BiO(NO3) (bismuthyl nitrate) (#39)
functional: r²SCAN+rVV10
field gradient Vzz (Bi): 29.1 ×10²¹ V/m²
field gradient's asymmetry (Bi): 0.93
quadrupole coupling size (Bi): 297 MHz
highest NQR line (Bi): 45.9 MHz
field gradient Vzz (N): 1.13 ×10²¹ V/m²
field gradient's asymmetry (N): 0.20

Na3PO2S2 (Pbca)
functional: r2SCAN
field gradient Vzz (P): 2.75 ×10²¹ V/m²
field gradient's asymmetry (P): 0.83